Al5Ag3 (Cm) | PBEsol | K_0: 99 GPa
Ca3PClIBr (Pmmm) | r2SCAN | K_0: 39 GPa
PdBaGeSi2 (I4mm) | rev-vdW-DF2 | K_0: 74 GPa
ZnCu6Pt5 (Immm) | PBEsol | K_0: 212 GPa
ScPd7As2 (I4/mmm) | PET-OMat-S (machine-learned potential) | K_0: 135 GPa
ordered BaS0.2Se0.8 (Immm) | MACE-MPA-0 (machine-learned potential) | K_0: 42 GPa
Nb6Mo5Ge (Immm) | PBEsol | K_0: 221 GPa
Cu2Pt5NiFe4 (I4/mmm) | EAM (force field) | K_0: 183 GPa